Relaxed structures from a DFT study of the ligand transfer F* + AlCl(CH3)2 → Cl* + AlF(CH3)2, which hands Cl to the added Al atom (originally bonded to 5 F; already with 2 Cl in place of as many F) on α-AlF3(01-12) with one added AlF3 unit

They can include metastable forms and reference structures, such as a clean host or a free molecule. Learned potentials proposed many of the starting structures, and made any amorphous part.

A slab (Al50C2Cl3F145H6), relaxed in r2SCAN+rVV10 with the first 56 atoms held:
206
Lattice="13.872 0 0 0.5614 13.8607 0 0 0 27.5" pbc="T T F"
F 6.68 0.451 6
F 13.616 0.451 6.001
F 3.353 3.916 6
F 10.285 3.914 6.001
F 6.958 7.379 6.001
F 13.898 7.383 6
F 3.633 10.847 6
F 10.57 10.849 6
F 1.965 0.369 7.363
F 8.901 0.369 7.363
F 3.991 1.794 7.396
F 10.927 1.794 7.397
F 5.574 3.834 7.363
F 12.509 3.834 7.362
F 0.663 5.26 7.395
F 7.6 5.259 7.396
F 2.246 7.3 7.363
F 9.181 7.299 7.362
F 4.272 8.725 7.396
F 11.207 8.725 7.395
F 5.854 10.765 7.363
F 12.791 10.765 7.363
F 0.944 12.19 7.396
F 7.88 12.19 7.396
Al 0.153 0.141 7.579
Al 7.089 0.141 7.579
Al 3.762 3.606 7.579
Al 10.697 3.606 7.58
Al 0.434 7.072 7.579
Al 7.37 7.071 7.579
Al 4.042 10.536 7.579
Al 10.978 10.537 7.579
Al 3.605 0.18 7.966
Al 10.541 0.18 7.967
Al 0.277 3.646 7.966
Al 7.214 3.645 7.967
Al 3.886 7.111 7.966
Al 10.822 7.111 7.965
Al 0.559 10.576 7.966
Al 7.494 10.576 7.966
F 6.93 1.913 8.076
F 13.866 1.913 8.076
F 2.002 3.298 8.083
F 8.938 3.297 8.086
F 3.603 5.378 8.076
F 10.539 5.378 8.075
F 5.611 6.763 8.085
F 12.546 6.763 8.082
F 7.211 8.843 8.075
F 14.147 8.843 8.077
F 2.283 10.227 8.084
F 9.219 10.228 8.083
F 3.883 12.308 8.076
F 10.819 12.308 8.077
F 5.891 13.693 8.084
F 12.827 13.693 8.084
F 11.039 3.347 9.423
F 0.811 6.826 9.407
F 4.414 10.261 9.421
F 11.352 10.272 9.424
F 8.039 13.728 9.415
F 4.093 3.345 9.451
F 7.722 6.822 9.469
F 1.08 13.772 9.464
F 3.288 0.62 9.605
F 10.247 0.608 9.62
F 13.901 4.039 9.613
F 6.947 4.076 9.614
F 3.585 7.538 9.613
F 10.505 7.533 9.612
F 7.177 10.978 9.62
F 14.117 10.972 9.622
F 5.47 0.594 10.848
F 4.559 12.396 10.841
F 12.406 0.606 10.943
F 7.655 2.002 10.873
F 4.273 5.468 10.869
F 11.218 5.48 10.893
F 5.738 7.523 10.945
F 12.663 7.57 10.879
F 0.941 8.935 10.93
F 2.398 10.978 10.889
F 9.335 10.996 10.875
F 11.494 12.413 10.882
F 0.696 2.017 11.044
F 9.084 4.082 10.98
F 7.868 8.933 10.965
Al 7.218 0.271 11.128
F 2.134 4.054 11.096
Al 0.538 7.208 11.127
Al 4.15 10.662 11.139
Al 11.086 10.675 11.141
Al 0.284 0.257 11.224
Al 3.917 3.728 11.199
Al 10.824 3.738 11.155
Al 7.482 7.189 11.237
Al 3.755 0.263 11.309
Al 7.363 3.726 11.341
Al 4.013 7.199 11.344
Al 10.95 7.218 11.344
Al 10.684 0.281 11.357
Al 0.381 3.762 11.352
Al 0.684 10.662 11.37
Al 7.621 10.671 11.359
F 5.645 3.333 11.536
F 12.519 3.356 11.493
F 13.967 5.528 11.495
F 3.515 2.012 11.642
F 10.405 2.042 11.63
F 7.084 5.466 11.643
F 2.253 6.862 11.578
F 9.215 6.857 11.612
F 3.757 8.969 11.611
F 10.684 8.981 11.609
F 12.799 10.342 11.621
F 5.863 10.36 11.624
F 7.372 12.443 11.605
F 14.311 12.405 11.613
F 2.583 13.776 11.604
F 9.487 13.802 11.612
F 6.887 0.746 12.876
F 3.892 4.197 12.931
F 10.72 4.184 12.947
F 14.116 7.526 12.912
F 3.83 11.149 12.88
F 10.781 11.152 12.88
F 0.031 0.569 12.977
F 7.239 7.55 13.001
F 4.76 13.768 13.011
F 11.05 0.004 13.074
F 7.701 3.415 13.085
F 0.383 3.798 13.124
F 4.363 6.94 13.051
F 11.346 6.958 13.055
F 1.055 10.367 13.099
F 8.016 10.449 13.073
F 4.354 2.058 14.292
F 2.182 0.643 14.351
F 9.055 0.659 14.385
F 11.272 2.157 14.404
F 2.345 7.517 14.35
F 9.328 7.597 14.41
F 4.515 9.071 14.411
F 11.467 9.093 14.389
F 5.971 11.078 14.409
F 8.16 12.544 14.413
Al 7.323 0.401 14.512
F 2.267 3.405 14.479
F 7.87 5.519 14.481
Al 4.243 10.804 14.524
Al 11.174 10.825 14.532
F 12.923 11.034 14.471
F 1.258 12.469 14.46
Al 10.969 3.874 14.641
Al 0.629 7.315 14.585
Al 0.413 0.334 14.733
Al 4.006 3.808 14.675
F 5.771 4.063 14.691
Al 3.92 0.364 14.753
F 0.108 2.083 14.842
Al 7.596 7.3 14.775
Al 10.826 0.401 14.895
Al 0.586 3.774 14.923
Al 7.53 3.804 14.871
Al 4.112 7.297 14.871
Al 11.054 7.363 14.881
Al 0.822 10.767 14.948
Al 7.744 10.789 14.902
F 0.909 5.566 14.961
F 5.865 6.96 15.038
F 12.57 0.019 15.09
F 5.681 0.08 15.119
F 9.309 3.494 15.079
F 3.741 5.514 15.064
F 10.718 5.557 15.072
F 12.85 7.002 15.057
F 7.363 9.046 15.056
F 2.636 10.474 15.134
F 9.549 10.48 15.108
F 11.019 12.469 15.141
F 7.202 2.029 15.186
F 12.672 4.109 15.156
F 0.514 8.958 15.165
F 4.124 12.487 15.153
F 3.599 0.951 16.413
F 3.722 3.357 16.407
F 3.766 7.71 16.45
F 10.491 0.883 16.459
F 10.904 7.756 16.492
F 0.533 11.138 16.542
F 7.454 11.245 16.479
F 1.182 3.428 16.613
F 7.408 4.116 16.606
Cl 0.924 0.489 17.001
Cl 7.957 7.079 17.059
Al 2.489 2.22 17.154
H 10.694 5.175 17.491
H 10.192 3.456 17.572
C 10.056 4.454 18.007
Al 8.18 4.998 18.005
H 10.439 4.383 19.029
H 5.891 4.996 19.108
Cl 2.814 2.426 19.19
C 6.921 4.913 19.466
H 7 3.975 20.023
H 7.072 5.724 20.182

A slab (Al50C2Cl3F145H6), relaxed in r2SCAN+rVV10 with the first 56 atoms held:
206
Lattice="13.872 0 0 0.5614 13.8607 0 0 0 27.5" pbc="T T F"
F 6.68 0.451 6
F 13.616 0.451 6.001
F 3.353 3.916 6
F 10.285 3.914 6.001
F 6.958 7.379 6.001
F 13.898 7.383 6
F 3.633 10.847 6
F 10.57 10.849 6
F 1.965 0.369 7.363
F 8.901 0.369 7.363
F 3.991 1.794 7.396
F 10.927 1.794 7.397
F 5.574 3.834 7.363
F 12.509 3.834 7.362
F 0.663 5.26 7.395
F 7.6 5.259 7.396
F 2.246 7.3 7.363
F 9.181 7.299 7.362
F 4.272 8.725 7.396
F 11.207 8.725 7.395
F 5.854 10.765 7.363
F 12.791 10.765 7.363
F 0.944 12.19 7.396
F 7.88 12.19 7.396
Al 0.153 0.141 7.579
Al 7.089 0.141 7.579
Al 3.762 3.606 7.579
Al 10.697 3.606 7.58
Al 0.434 7.072 7.579
Al 7.37 7.071 7.579
Al 4.042 10.536 7.579
Al 10.978 10.537 7.579
Al 3.605 0.18 7.966
Al 10.541 0.18 7.967
Al 0.277 3.646 7.966
Al 7.214 3.645 7.967
Al 3.886 7.111 7.966
Al 10.822 7.111 7.965
Al 0.559 10.576 7.966
Al 7.494 10.576 7.966
F 6.93 1.913 8.076
F 13.866 1.913 8.076
F 2.002 3.298 8.083
F 8.938 3.297 8.086
F 3.603 5.378 8.076
F 10.539 5.378 8.075
F 5.611 6.763 8.085
F 12.546 6.763 8.082
F 7.211 8.843 8.075
F 14.147 8.843 8.077
F 2.283 10.227 8.084
F 9.219 10.228 8.083
F 3.883 12.308 8.076
F 10.819 12.308 8.077
F 5.891 13.693 8.084
F 12.827 13.693 8.084
F 11.041 3.351 9.421
F 0.809 6.828 9.412
F 7.745 6.801 9.42
F 4.417 10.256 9.419
F 11.352 10.266 9.425
F 4.096 3.35 9.452
F 1.082 13.767 9.456
F 8.017 13.753 9.464
F 3.313 0.623 9.606
F 10.253 0.605 9.619
F 6.951 4.049 9.627
F 13.888 4.044 9.61
F 3.558 7.54 9.609
F 10.499 7.539 9.611
F 7.169 10.998 9.611
F 14.121 10.966 9.624
F 4.57 12.391 10.838
F 5.485 0.596 10.927
F 12.411 0.604 10.932
F 4.266 5.478 10.862
F 11.202 5.49 10.889
F 5.724 7.529 10.861
F 12.658 7.571 10.886
F 0.941 8.931 10.937
F 7.871 8.938 10.875
F 2.407 10.975 10.897
F 9.337 10.986 10.882
F 11.509 12.402 10.874
F 0.69 2.019 11.029
F 7.647 2 10.977
F 9.078 4.091 10.96
F 2.123 4.059 11.066
Al 0.535 7.206 11.133
Al 7.47 7.197 11.133
Al 4.158 10.663 11.133
Al 11.095 10.676 11.14
Al 0.287 0.257 11.215
Al 7.23 0.265 11.234
Al 3.907 3.733 11.202
Al 10.812 3.737 11.152
Al 3.76 0.267 11.313
Al 0.376 3.761 11.347
Al 4.009 7.198 11.335
Al 10.944 7.22 11.343
Al 7.622 10.665 11.329
Al 10.69 0.278 11.355
Al 7.363 3.736 11.384
Al 0.69 10.661 11.371
F 12.511 3.369 11.496
F 13.963 5.529 11.497
F 3.505 2.019 11.637
F 10.407 2.041 11.624
F 5.634 3.37 11.566
F 7.079 5.509 11.611
F 2.252 6.868 11.598
F 9.188 6.891 11.61
F 3.765 8.967 11.61
F 10.684 8.982 11.614
F 5.872 10.337 11.617
F 12.803 10.337 11.629
F 7.38 12.406 11.637
F 14.314 12.401 11.61
F 2.585 13.772 11.581
F 9.513 13.769 11.611
F 3.828 4.226 12.921
F 10.699 4.212 12.931
F 14.098 7.519 12.924
F 7.147 7.665 12.875
F 3.874 11.142 12.884
F 10.77 11.144 12.884
F 0.047 0.57 12.963
F 6.976 0.626 13.008
F 4.405 6.948 13.049
F 4.729 13.76 13.005
F 7.736 3.536 13.109
F 0.389 3.795 13.119
F 11.328 6.968 13.063
F 7.986 10.346 13.065
F 1.078 10.358 13.094
F 11.634 13.834 13.059
F 2.178 0.659 14.335
F 4.34 2.079 14.274
F 11.28 2.16 14.315
F 9.104 0.628 14.403
F 2.341 7.51 14.357
F 9.29 7.614 14.366
F 4.519 9.067 14.372
F 11.46 9.094 14.423
F 12.94 11.029 14.425
F 8.121 12.448 14.446
F 1.293 12.459 14.445
F 2.26 3.431 14.497
F 7.889 5.618 14.479
Al 7.554 7.328 14.519
Al 4.228 10.799 14.536
Al 11.198 10.835 14.529
Al 10.948 3.861 14.615
F 5.75 4.14 14.585
Al 0.616 7.316 14.596
F 5.99 11.006 14.571
Al 0.425 0.33 14.722
Al 3.915 0.386 14.732
Al 4.015 3.825 14.668
Al 7.374 0.37 14.773
F 0.101 2.078 14.834
Al 7.783 10.737 14.842
Al 10.852 0.413 14.877
Al 0.572 3.767 14.922
Al 4.115 7.303 14.868
Al 11.033 7.351 14.886
Al 0.827 10.772 14.935
Al 7.504 3.856 14.971
F 0.875 5.573 14.966
F 13.155 13.841 15.037
F 5.62 0.041 15.09
F 7.144 2.099 15.081
F 9.323 3.508 15.111
F 12.654 4.099 15.143
F 3.751 5.545 15.075
F 10.723 5.557 15.079
F 5.924 7.02 15.092
F 12.827 7.04 15.108
F 2.635 10.447 15.15
F 9.556 10.469 15.111
F 4.098 12.48 15.122
F 0.515 8.962 15.163
F 7.437 8.98 15.158
F 11.043 12.456 15.17
F 3.586 0.967 16.393
F 10.679 0.954 16.443
F 3.719 3.374 16.401
F 3.804 7.772 16.438
F 10.716 7.752 16.471
F 0.507 11.144 16.523
F 1.165 3.427 16.615
F 7.354 4.264 16.578
F 7.54 11.059 16.558
Cl 7.825 0.082 17.027
Cl 0.924 0.481 16.985
Al 2.491 2.231 17.143
H 4.98 12.558 17.471
Al 7.458 12.116 18.048
C 5.569 12.402 18.378
H 9.754 11.275 18.796
H 5.124 11.555 18.909
H 5.403 13.284 19.003
Cl 2.795 2.405 19.185
C 8.792 11.457 19.281
H 8.479 10.518 19.746
H 8.977 12.166 20.092

A slab (Al50C2Cl3F145H6), relaxed in r2SCAN+rVV10 with the first 56 atoms held:
206
Lattice="13.872 0 0 0.5614 13.8607 0 0 0 27.5" pbc="T T F"
F 6.68 0.451 6
F 13.616 0.451 6.001
F 3.353 3.916 6
F 10.285 3.914 6.001
F 6.958 7.379 6.001
F 13.898 7.383 6
F 3.633 10.847 6
F 10.57 10.849 6
F 1.965 0.369 7.363
F 8.901 0.369 7.363
F 3.991 1.794 7.396
F 10.927 1.794 7.397
F 5.574 3.834 7.363
F 12.509 3.834 7.362
F 0.663 5.26 7.395
F 7.6 5.259 7.396
F 2.246 7.3 7.363
F 9.181 7.299 7.362
F 4.272 8.725 7.396
F 11.207 8.725 7.395
F 5.854 10.765 7.363
F 12.791 10.765 7.363
F 0.944 12.19 7.396
F 7.88 12.19 7.396
Al 0.153 0.141 7.579
Al 7.089 0.141 7.579
Al 3.762 3.606 7.579
Al 10.697 3.606 7.58
Al 0.434 7.072 7.579
Al 7.37 7.071 7.579
Al 4.042 10.536 7.579
Al 10.978 10.537 7.579
Al 3.605 0.18 7.966
Al 10.541 0.18 7.967
Al 0.277 3.646 7.966
Al 7.214 3.645 7.967
Al 3.886 7.111 7.966
Al 10.822 7.111 7.965
Al 0.559 10.576 7.966
Al 7.494 10.576 7.966
F 6.93 1.913 8.076
F 13.866 1.913 8.076
F 2.002 3.298 8.083
F 8.938 3.297 8.086
F 3.603 5.378 8.076
F 10.539 5.378 8.075
F 5.611 6.763 8.085
F 12.546 6.763 8.082
F 7.211 8.843 8.075
F 14.147 8.843 8.077
F 2.283 10.227 8.084
F 9.219 10.228 8.083
F 3.883 12.308 8.076
F 10.819 12.308 8.077
F 5.891 13.693 8.084
F 12.827 13.693 8.084
F 11.078 3.338 9.417
F 0.812 6.81 9.422
F 7.749 6.8 9.417
F 4.421 10.265 9.421
F 11.361 10.266 9.421
F 1.093 13.732 9.418
F 4.118 3.358 9.458
F 8.008 13.747 9.464
F 3.307 0.617 9.608
F 10.24 0.6 9.617
F 6.9 4.05 9.618
F 13.847 4.08 9.612
F 3.572 7.527 9.618
F 10.504 7.54 9.612
F 7.171 11.004 9.608
F 14.121 11.006 9.616
F 12.403 0.604 10.888
F 0.667 2.02 10.867
F 7.609 1.996 10.941
F 2.131 4.072 10.931
F 9.062 4.058 10.853
F 4.269 5.481 10.931
F 11.206 5.485 10.873
F 5.734 7.53 10.873
F 12.669 7.538 10.869
F 7.882 8.939 10.857
F 0.949 8.956 10.874
F 2.417 11.004 10.891
F 9.348 10.982 10.871
F 4.563 12.406 10.855
F 11.512 12.404 10.874
F 5.469 0.587 10.961
Al 0.278 0.283 11.133
Al 10.808 3.74 11.133
Al 0.549 7.215 11.138
Al 7.484 7.198 11.13
Al 4.167 10.672 11.135
Al 11.104 10.672 11.135
Al 7.226 0.263 11.229
Al 3.881 3.741 11.216
Al 3.741 0.277 11.32
Al 0.409 3.754 11.345
Al 10.959 7.21 11.345
Al 0.699 10.682 11.348
Al 7.633 10.663 11.32
Al 10.69 0.276 11.353
Al 7.352 3.735 11.354
Al 4.019 7.211 11.356
F 3.483 2.023 11.626
F 10.43 2.038 11.613
F 5.607 3.406 11.615
F 12.525 3.425 11.591
F 7.101 5.507 11.603
F 14.024 5.521 11.609
F 2.262 6.902 11.618
F 9.204 6.891 11.609
F 3.77 8.983 11.611
F 10.712 8.976 11.615
F 5.882 10.342 11.611
F 12.819 10.351 11.619
F 7.39 12.403 11.634
F 14.318 12.444 11.616
F 2.553 13.803 11.582
F 9.517 13.779 11.614
F 0.031 0.749 12.881
F 10.492 4.217 12.861
F 7.181 7.682 12.865
F 14.107 7.702 12.87
F 10.781 11.141 12.874
F 3.899 11.156 12.888
F 6.99 0.63 12.993
F 3.62 4.154 12.966
F 8.01 10.344 13.049
F 4.61 13.792 13.042
F 0.762 3.467 13.054
F 7.778 3.495 13.053
F 11.353 6.945 13.065
F 4.413 6.971 13.071
F 1.107 10.409 13.066
F 11.67 13.85 13.063
F 4.229 2.076 14.329
F 9.109 0.628 14.397
F 11.222 2.149 14.371
F 5.743 4.133 14.36
F 12.638 4.13 14.369
F 0.928 5.636 14.359
F 7.905 5.61 14.381
F 2.391 7.608 14.436
F 9.337 7.587 14.397
F 4.565 9.089 14.383
F 11.506 9.086 14.404
F 12.96 11.057 14.39
F 8.158 12.444 14.427
F 1.257 12.552 14.383
Al 0.368 0.426 14.543
Al 10.904 3.882 14.509
Al 7.598 7.323 14.503
Al 0.651 7.364 14.516
Al 4.263 10.808 14.539
Al 11.225 10.82 14.513
F 2.128 0.64 14.629
F 6.024 11.029 14.564
Al 4.018 3.857 14.706
Al 3.915 0.378 14.793
Al 7.383 0.368 14.757
Al 7.817 10.735 14.825
Al 10.837 0.41 14.9
Al 0.524 3.891 14.875
Al 7.475 3.864 14.883
Al 4.163 7.333 14.903
Al 11.101 7.33 14.903
Al 0.843 10.81 14.894
F 5.634 0.023 15.012
F 2.284 3.548 15.029
F 12.631 0.05 15.079
F 0.197 2.077 15.116
F 7.125 2.101 15.053
F 9.29 3.542 15.09
F 10.777 5.536 15.119
F 3.818 5.581 15.109
F 5.976 7.024 15.086
F 12.898 7.038 15.101
F 0.515 9.018 15.125
F 7.473 8.981 15.13
F 2.644 10.492 15.107
F 9.59 10.458 15.092
F 11.076 12.449 15.147
F 4.123 12.474 15.162
F 0.196 4.36 16.437
F 3.813 0.854 16.521
F 10.659 0.864 16.487
F 4.334 3.419 16.45
F 7.221 4.318 16.464
F 3.924 7.823 16.478
F 10.788 7.777 16.475
F 7.596 11.04 16.542
F 0.56 11.256 16.471
Cl 7.783 0.07 17.008
H 5.001 12.527 17.555
Al 3.895 2.224 17.664
Al 7.497 12.066 18.049
Cl 1.937 2.465 18.3
C 5.589 12.144 18.39
H 5.215 11.139 18.616
H 9.848 11.361 18.751
Cl 5.465 1.984 18.99
C 8.886 11.481 19.256
H 5.35 12.768 19.254
H 8.638 10.522 19.719
H 9.044 12.195 20.068

A slab (Al49Cl3F144), relaxed in r2SCAN+rVV10 with the first 56 atoms held:
196
Lattice="13.872 0 0 0.5614 13.8607 0 0 0 27.5" pbc="T T F"
F 6.68 0.451 6
F 13.616 0.451 6.001
F 3.353 3.916 6
F 10.285 3.914 6.001
F 6.958 7.379 6.001
F 13.898 7.383 6
F 3.633 10.847 6
F 10.57 10.849 6
F 1.965 0.369 7.363
F 8.901 0.369 7.363
F 3.991 1.794 7.396
F 10.927 1.794 7.397
F 5.574 3.834 7.363
F 12.509 3.834 7.362
F 0.663 5.26 7.395
F 7.6 5.259 7.396
F 2.246 7.3 7.363
F 9.181 7.299 7.362
F 4.272 8.725 7.396
F 11.207 8.725 7.395
F 5.854 10.765 7.363
F 12.791 10.765 7.363
F 0.944 12.19 7.396
F 7.88 12.19 7.396
Al 0.153 0.141 7.579
Al 7.089 0.141 7.579
Al 3.762 3.606 7.579
Al 10.697 3.606 7.58
Al 0.434 7.072 7.579
Al 7.37 7.071 7.579
Al 4.042 10.536 7.579
Al 10.978 10.537 7.579
Al 3.605 0.18 7.966
Al 10.541 0.18 7.967
Al 0.277 3.646 7.966
Al 7.214 3.645 7.967
Al 3.886 7.111 7.966
Al 10.822 7.111 7.965
Al 0.559 10.576 7.966
Al 7.494 10.576 7.966
F 6.93 1.913 8.076
F 13.866 1.913 8.076
F 2.002 3.298 8.083
F 8.938 3.297 8.086
F 3.603 5.378 8.076
F 10.539 5.378 8.075
F 5.611 6.763 8.085
F 12.546 6.763 8.082
F 7.211 8.843 8.075
F 14.147 8.843 8.077
F 2.283 10.227 8.084
F 9.219 10.228 8.083
F 3.883 12.308 8.076
F 10.819 12.308 8.077
F 5.891 13.693 8.084
F 12.827 13.693 8.084
F 11.05 3.347 9.421
F 0.809 6.817 9.414
F 7.744 6.805 9.426
F 4.418 10.253 9.419
F 11.353 10.272 9.425
F 8.042 13.732 9.419
F 4.108 3.349 9.456
F 1.078 13.763 9.462
F 3.29 0.618 9.603
F 10.254 0.608 9.621
F 6.935 4.064 9.623
F 13.868 4.061 9.607
F 3.566 7.525 9.616
F 10.499 7.538 9.611
F 7.18 10.995 9.616
F 14.12 10.981 9.621
F 5.476 0.591 10.847
F 4.567 12.389 10.833
F 7.642 2.011 10.895
F 9.074 4.085 10.944
F 4.269 5.468 10.899
F 11.202 5.49 10.886
F 5.727 7.519 10.873
F 12.659 7.557 10.876
F 0.943 8.938 10.912
F 7.873 8.942 10.894
F 2.408 10.977 10.887
F 9.341 10.996 10.883
F 11.501 12.413 10.882
F 12.412 0.609 10.951
F 0.684 2.016 10.985
F 2.131 4.053 11.013
Al 7.224 0.275 11.135
Al 10.813 3.743 11.146
Al 0.538 7.21 11.131
Al 7.474 7.2 11.145
Al 4.159 10.659 11.134
Al 11.096 10.678 11.143
Al 0.29 0.263 11.226
Al 3.903 3.725 11.211
Al 3.761 0.259 11.303
Al 0.389 3.757 11.33
Al 4.012 7.195 11.349
Al 10.946 7.221 11.345
Al 10.691 0.284 11.36
Al 7.361 3.738 11.375
Al 0.692 10.667 11.366
Al 7.629 10.673 11.353
F 12.515 3.393 11.529
F 13.987 5.526 11.54
F 3.513 2.006 11.634
F 10.41 2.047 11.624
F 5.633 3.371 11.586
F 7.09 5.502 11.624
F 2.253 6.875 11.604
F 9.194 6.889 11.612
F 3.771 8.963 11.613
F 10.691 8.982 11.613
F 5.875 10.349 11.615
F 12.807 10.342 11.62
F 7.383 12.438 11.615
F 14.318 12.412 11.623
F 2.589 13.775 11.599
F 9.496 13.803 11.609
F 6.906 0.737 12.877
F 3.764 4.167 12.949
F 10.642 4.211 12.917
F 14.092 7.59 12.899
F 7.152 7.655 12.884
F 3.853 11.136 12.877
F 10.787 11.149 12.881
F 0.067 0.615 12.982
F 4.774 13.753 12.995
F 11.064 0 13.073
F 7.734 3.482 13.108
F 0.517 3.679 13.08
F 4.403 6.937 13.063
F 11.332 6.958 13.064
F 1.076 10.371 13.089
F 8.012 10.396 13.076
F 4.352 2.046 14.285
F 2.215 0.647 14.353
F 9.077 0.645 14.401
F 11.253 2.166 14.375
F 2.353 7.535 14.359
F 9.293 7.598 14.381
F 4.528 9.054 14.406
F 11.462 9.09 14.405
F 5.996 11.021 14.422
F 12.938 11.032 14.441
F 1.279 12.485 14.438
F 8.176 12.532 14.403
Al 7.346 0.407 14.517
F 7.868 5.609 14.482
Al 7.553 7.341 14.537
Al 4.256 10.788 14.523
Al 11.192 10.831 14.533
Al 10.918 3.882 14.594
F 5.756 4.081 14.557
Al 0.62 7.354 14.561
Al 3.953 0.347 14.736
Al 0.451 0.356 14.746
F 2.265 3.397 14.66
Al 4.019 3.792 14.704
F 0.879 5.598 14.746
Al 10.853 0.407 14.898
F 0.123 2.102 14.917
Al 0.557 3.809 14.888
Al 4.117 7.289 14.89
Al 11.041 7.357 14.892
Al 0.837 10.791 14.935
Al 7.768 10.786 14.914
Al 7.499 3.848 14.977
F 12.644 4.152 14.951
F 5.706 0.048 15.088
F 12.604 0.034 15.081
F 9.303 3.517 15.115
F 3.767 5.513 15.09
F 10.706 5.562 15.095
F 5.924 7.008 15.106
F 12.844 7.048 15.102
F 7.434 8.989 15.146
F 2.647 10.472 15.128
F 9.563 10.485 15.105
F 4.151 12.467 15.13
F 11.051 12.468 15.146
F 7.196 2.029 15.165
F 0.522 8.986 15.16
F 3.713 0.871 16.419
F 10.547 0.885 16.463
F 3.836 3.29 16.451
F 3.782 7.729 16.459
F 10.749 7.761 16.478
F 0.532 11.171 16.523
F 7.467 11.231 16.487
F 7.313 4.234 16.581
Cl 1.034 0.449 17.004
Cl 0.991 3.777 17.134
Al 2.699 2.111 17.277
Cl 3.184 2.084 19.288
